First-principles data

- α-cristobalite SiO2(101) with 4.9 single silanols per nm², etch step (*O)3SiF + HF(g) + H2O(g) → (*O)2SiF2 + *OH + H2O(g) (HF breaking the Si-O back bond, with H2O as the proton's relay), 1.63 nm² cell: transition-state theory on ωB97M-V//r2SCAN+rVV10 (remark: r2SCAN+rVV10 missed its lab check on barriers; a lower path may exist; the products lie above the transition state) common logarithm of the elementary-step rate constant in s⁻¹ at 25 °C, referenced to the adsorbed state -10.8, common logarithm of the elementary-step rate constant in s⁻¹ at 250 °C, referenced to the adsorbed state -1.4, common logarithm of the elementary-step rate constant in s⁻¹ at 600 °C, referenced to the adsorbed state 3.6
- otherwise H-terminated Si(110), reaction SnH3* → SnH* + H2(g) (elimination from an adsorbed fragment; the group's H leaves with one of its own H atoms) at two bonded surface atoms (Ge-SnH3 and Ge-H), 1.25 nm² cell: transition-state theory on ωB97M-V//r2SCAN+rVV10 (remark: not checked against measurements; a higher saddle may lie on the way; the surface rearranged as it relaxed) common logarithm of the reaction rate constant over the barrier (s⁻¹) at T = 400 °C 1.6, common logarithm of the reaction rate constant over the barrier (s⁻¹) at T = 600 °C 4.2, common logarithm of the reaction rate constant over the barrier (s⁻¹) at T = 800 °C 5.9, common logarithm of the reaction rate constant over the barrier (s⁻¹) at T = 1000 °C 7.0
- H-terminated Si(111) with one H per top-layer Si atom, etch step (*Si)GeF3 + HF(g) + H2O(g) → *SiH + GeF4(g) + H2O(g) (HF breaking the last Ge-Si back bond, with H2O as the proton's relay), 1.15 nm² cell: transition-state theory on HSE06-D3(BJ)//r2SCAN+rVV10 (remark: r2SCAN+rVV10 missed its lab check on barriers) common logarithm of the elementary-step rate constant in s⁻¹ at 25 °C, referenced to the adsorbed state -22.6, common logarithm of the elementary-step rate constant in s⁻¹ at 250 °C, referenced to the adsorbed state -8.2, common logarithm of the elementary-step rate constant in s⁻¹ at 600 °C, referenced to the adsorbed state -0.5
- (0001) surface of β-Si3N4 terminated by NH2 (6.0 nm⁻²) and NH (6.0 nm⁻²), etch step (*N)2(*NH)Si(SH) + HF(g) + H2O(g) → (*N)2(*NH)SiF + H2O(g) + H2S(g) (HF replacing SH, with H2O as the proton's relay), 1.50 nm² cell: transition-state theory on rev-vdW-DF2//r2SCAN+rVV10 (remark: r2SCAN+rVV10 missed its lab check on barriers; a barrierless path may exist; a higher saddle may lie on the way; a lower adsorbed state, with the proton already passed, may exist) decadic logarithm of the barrier-crossing rate constant in s⁻¹ from the adsorbed state at 25 °C -14.6, decadic logarithm of the barrier-crossing rate constant in s⁻¹ from the adsorbed state at 250 °C -3.0, decadic logarithm of the barrier-crossing rate constant in s⁻¹ from the adsorbed state at 600 °C 3.2
- otherwise H-passivated 4H-SiC (0001) surface, reaction CH3* + H* → CH4(g) (recombinative desorption) at two neighbouring top atoms (Si-CH3 and Si-H), 0.98 nm² cell: transition-state theory on rev-vdW-DF2//r2SCAN+rVV10 (remark: r2SCAN+rVV10 missed its lab check on barriers; a spin crossing wasn't calculated) decadic logarithm of the unimolecular rate constant in s⁻¹ for barrier crossing at 1100 °C 2.2, decadic logarithm of the unimolecular rate constant in s⁻¹ for barrier crossing at 1350 °C 4.0, decadic logarithm of the unimolecular rate constant in s⁻¹ for barrier crossing at 1600 °C 5.3